Computed values

With RPBE, we obtain for Al at the Σ7 (321)[-111] symmetric tilt grain boundary in fcc Ir (1.21 solute atoms per nm²) (remark: the same calculation in r2SCAN missed its lab check) a segregation energy from its most stable site in bulk Ir (negative if bound) (most stable site) of -0.13 eV.